DFT results

hybrid DFT (HSE06) run on cubic monocalcium silicate perovskite (Pm-3m, #221), at p = 3 GPa finished: calculated E_g^dir = 7.119 eV, hole effective mass (harmonic mean over directions) = 0.851 m_e